First-principles data

Pb3Se2Te in P2/m, (110) surface, 11.4 Å film by SCAN => theoretical band gap 0.66 eV
Zn2SeTe in I-42m by DFT (r2SCAN) => theoretical band gap 1.65 eV; vs measured: ZnSe0.5Te0.5 (alloy, F-43m): band gap 2.3 eV
KPdH (100) surface in Cmcm, film thickness 8.2 Å by r2SCAN+SOC => ionization energy 3.22 eV
RhCo3 (311) surface in Pm-3m, film thickness 4.3 Å by BLYP (remark: doubtful: it includes the strain energy of another functional's geometry) => surface energy 1.77 J/m2
TiCu2F8 in P-3m1 by r2SCAN+SOC => largest spin moment on one atom 0.827 μB, largest orbital moment on one atom, in size 0.003 μB
Ba2SrMnS5O in I4mm by hybrid DFT (HSE06) => largest spin moment on one atom 2.948 μB
Fe2PdPt5 in I4/mmm by DFT (r2SCAN) (remark: not the ground state) => density of states within about 0.4 eV of the Fermi level 0.765 states/eV per atom, spin polarisation near the Fermi level -33.66 %, largest spin moment on one atom 3.570 μB, orbital moment of the most magnetic element 0.066 μB, energy of mixing from FePd3 and FePt3 in the Pm-3m structure -9.192 meV/atom
CaBe2Ge2-type ThCo2P2 (100) surface, film thickness 6.0 Å by DFT (PBEsol) => density of states within about 0.2 eV of the Fermi level 0.823 states/eV per atom, largest spin moment on one atom 0.025 μB